Compound & Space group & Functional & Remark & Formation enthalpy [eV/atom] \\
\hline
rhombohedral GeSc$_2$Se$_4$ & R$\bar{3}$m, #166 & rVV10 & - & -0.6 \\
orthorhombic Al$_2$La$_2$Sc & Cmmm, #65 & rVV10 & doubtful: it includes the strain energy of another functional's geometry & -0.2 \\
tetragonal AgPdZr & P4/nmm, #129 & r2SCAN+SOC & - & -0.4 \\
orthorhombic CuIrPt$_2$ & Pmmm, #47 & r²SCAN & - & 0.0 \\
tetragonal NiSn$_2$YZn & I$\bar{4}$m2, #119 & HSE & - & -0.4 \\
trigonal C$_3$NbTa$_3$W$_2$ & P3m1, #156 & PET-OMat-S (machine-learned potential) & - & -0.4 \\
monoclinic K$_2$Li$_2$S$_4$Th & C2/m, #12 & r²SCAN & - & -1.8 \\
tetragonal AuPtTi & P4/nmm, #129 & N12 & - & -0.7 \\